gaseous Zn(OiPr)2, name: diisopropoxozinc | G0W0@ωB97X-D3(BJ)//ωB97X-D3(BJ) (remark: not checked against measurements) | electron binding energy of occupied level 8, numbered downward from the highest with degenerate levels taken together 14.0 eV | electron binding energy of occupied level 9, numbered downward from the highest with degenerate levels taken together 14.8 eV | electron binding energy of occupied level 10, numbered downward from the highest with degenerate levels taken together 14.8 eV | electron binding energy of occupied level 11, numbered downward from the highest with degenerate levels taken together 15.0 eV | electron binding energy of occupied level 12, numbered downward from the highest with degenerate levels taken together 15.3 eV | electron binding energy of occupied level 13, numbered downward from the highest with degenerate levels taken together 16.0 eV
gaseous InMe2(NSi2H6), name: (disilylamido)dimethylindium | G0W0@ωB97X-D3(BJ)//ωB97X-D3(BJ) (remark: not checked against measurements) | electron binding energy of occupied level 8, numbered downward from the highest with degenerate levels taken together 13.0 eV | electron binding energy of occupied level 9, numbered downward from the highest with degenerate levels taken together 14.1 eV | electron binding energy of occupied level 10, numbered downward from the highest with degenerate levels taken together 14.4 eV | electron binding energy of occupied level 11, numbered downward from the highest with degenerate levels taken together 16.7 eV | electron binding energy of occupied level 12, numbered downward from the highest with degenerate levels taken together 18.0 eV | electron binding energy of occupied level 13, numbered downward from the highest with degenerate levels taken together 21.9 eV
gaseous Te(tBu)2, name: bis(tert-butyl)tellurium | G0W0@ωB97X-D3(BJ)//ωB97X-D3(BJ) (remark: not checked against measurements) | electron binding energy of occupied level 8, numbered downward from the highest with degenerate levels taken together 13.9 eV | electron binding energy of occupied level 9, numbered downward from the highest with degenerate levels taken together 14.6 eV | electron binding energy of occupied level 10, numbered downward from the highest with degenerate levels taken together 15.0 eV | electron binding energy of occupied level 11, numbered downward from the highest with degenerate levels taken together 15.3 eV | electron binding energy of occupied level 12, numbered downward from the highest with degenerate levels taken together 15.7 eV | electron binding energy of occupied level 13, numbered downward from the highest with degenerate levels taken together 17.3 eV
gaseous Te(NEtMe)2, name: bis(ethylmethylamido)tellurium | G0W0@ωB97X-D3(BJ)//ωB97X-D3(BJ) (remark: not checked against measurements) | electron binding energy of occupied level 8, numbered downward from the highest with degenerate levels taken together 13.2 eV | electron binding energy of occupied level 9, numbered downward from the highest with degenerate levels taken together 13.7 eV | electron binding energy of occupied level 10, numbered downward from the highest with degenerate levels taken together 13.9 eV | electron binding energy of occupied level 11, numbered downward from the highest with degenerate levels taken together 14.2 eV | electron binding energy of occupied level 12, numbered downward from the highest with degenerate levels taken together 14.7 eV | electron binding energy of occupied level 13, numbered downward from the highest with degenerate levels taken together 15.1 eV
gaseous SbO2Cl, name: chlorodioxoantimony | G0W0@ωB97X-D3(BJ)//ωB97X-D3(BJ) (remark: not checked against measurements) | electron binding energy of occupied level 8, numbered downward from the highest with degenerate levels taken together 26.5 eV | electron binding energy of occupied level 9, numbered downward from the highest with degenerate levels taken together 28.9 eV | electron binding energy of occupied level 10, numbered downward from the highest with degenerate levels taken together 29.6 eV